DFT results

Crystal & Space group & Case & Theory & Remark & Work function Φ [eV] \\
\hline
In3Se & R-3m & (10-10) surface, 6.8 Å film & HISS & - & 4.05 \\
SrPd2GaSi (strontium palladium gallium silicide) & No. 129 & (100)-oriented surface, 4.3 Å slab & LDA & - & 3.64 \\
CoPt5 intermetallic & No. 189 & (10-10)-oriented surface, 8.2 Å slab & WC & - & 5.24 \\
Ta5Ru6Cu & Immm & (001) surface, 19.7 Å film & PBEsol & - & 4.88 \\
FeCo2Al3 intermetallic & No. 123 & (110)-oriented surface, 8.0 Å slab & GAM & doubtful & 4.55 \\
CaPtSn intermetallic & No. 189 & (10-10)-oriented surface, 19.1 Å slab & HSE12s & - & 3.06 \\
Ti2Ag intermetallic & No. 139 & (100)-oriented surface, 7.3 Å slab & HSE06 & - & 3.36 \\
MnAgZn intermetallic & No. 129 & (110)-oriented surface, 7.9 Å slab & optPBE-vdW & - & 4.80 \\